formula  symmetry  case  functional  remark  result
rhombohedral ordered In0.8Ga0.2Sb  R3m  -  PBE+D3(BJ)  doubtful  near-Fermi-level density of states (DOS, window half-width ≈ 0.2 eV) 0.032 states/eV per atom
Zr2Ta3  R-3m  (0001) surface, 4.9 Å film  RPBE  -  near-Fermi-level density of states (DOS, window half-width ≈ 0.2 eV) 1.910 states/eV per atom
Ba2N  R-3m  -  WC  -  near-Fermi-level density of states (DOS, window half-width ≈ 0.2 eV) 0.649 states/eV per atom; average Fermi velocity 2.782 10⁵ m/s
rhombohedral CoNiSi4 (11-20)  R-3m  3.8 Å thick film  GGA-PBE  doubtful  near-Fermi-level density of states (DOS, window half-width ≈ 0.2 eV) 0.506 states/eV per atom
trigonal Ta2NbC3  P-3m1  -  GGA-PBEsol  -  near-Fermi-level density of states (DOS, window half-width ≈ 0.2 eV) 0.304 states/eV per atom; G_H 222.9 GPa; E_Hill 548.0 GPa; single-crystal elastic constant C11 619.4 GPa; single-crystal elastic constant C12 173.2 GPa; single-crystal elastic constant C13 219.0 GPa
monoclinic RhSi (010)  P2_1/c  6.9 Å thick film  GGA-PBE  -  near-Fermi-level density of states (DOS, window half-width ≈ 0.2 eV) 0.318 states/eV per atom
GaAlNAs  P3m1  -  GGA-PBEsol  -  near-Fermi-level density of states (DOS, window half-width ≈ 0.2 eV) 0.146 states/eV per atom; average Fermi velocity 4.144 10⁵ m/s
lacunar spinel GaTa4Se8 (001)  -  15.5 Å thick film  GGA-PBEsol  -  near-Fermi-level density of states (DOS, window half-width ≈ 0.2 eV) 0.374 states/eV per atom